Computed values

formula	case	theory	remark	result
gaseous GaMe2F	name: fluorodimethylgallium	ωB97M-V//ωB97X-D3(BJ)	-	proportion of Ga 4p character in the extra electron's orbital in the optimised anion structure 43 %; proportion of Ga 4s character in the extra electron's orbital in the optimised anion structure 21 %; proportion of C 2p character in the extra electron's orbital in the optimised anion structure 9 %; proportion of H 1s character in the extra electron's orbital in the optimised anion structure 6 %; proportion of C 2s character in the extra electron's orbital in the optimised anion structure 4 %; added-electron orbital character not attributable to occupied free-atom shells (geometry-optimized anion) 13 %
gaseous GaMe2(NCO)	name: (isocyanato)dimethylgallium	ωB97M-V//ωB97X-D3(BJ)	-	proportion of Ga 4p character in the extra electron's orbital in the optimised anion structure 47 %; proportion of Ga 4s character in the extra electron's orbital in the optimised anion structure 20 %; proportion of C 2p character in the extra electron's orbital in the optimised anion structure 11 %; proportion of H 1s character in the extra electron's orbital in the optimised anion structure 6 %; added-electron orbital character not attributable to occupied free-atom shells (geometry-optimized anion) 10 %; r.m.s. radius of the attached electron's orbital in the geometry-optimised anion 2.2 Å
gaseous GaMe2(CH2SiMe3)	name: dimethyl(trimethylsilylmethyl)gallium	ωB97M-V//ωB97X-D3(BJ)	the ion is at best metastable	proportion of Ga 4p character in the extra electron's orbital in the optimised anion structure 59 %; proportion of Ga 4s character in the extra electron's orbital in the optimised anion structure 14 %; proportion of C 2p character in the extra electron's orbital in the optimised anion structure 7 %; proportion of H 1s character in the extra electron's orbital in the optimised anion structure 7 %; added-electron orbital character not attributable to occupied free-atom shells (geometry-optimized anion) 8 %; r.m.s. radius of the attached electron's orbital in the geometry-optimised anion 2.4 Å
gaseous GaHCl2	name: dichlorohydridogallium	ωB97M-V//ωB97X-D3(BJ)	-	proportion of Ga 4p character in the extra electron's orbital in the optimised anion structure 38 %; proportion of Ga 4s character in the extra electron's orbital in the optimised anion structure 26 %; proportion of Cl 3p character in the extra electron's orbital in the optimised anion structure 18 %; proportion of H 1s character in the extra electron's orbital in the optimised anion structure 10 %; added-electron orbital character not attributable to occupied free-atom shells (geometry-optimized anion) 7 %; r.m.s. radius of the attached electron's orbital in the geometry-optimised anion 2.0 Å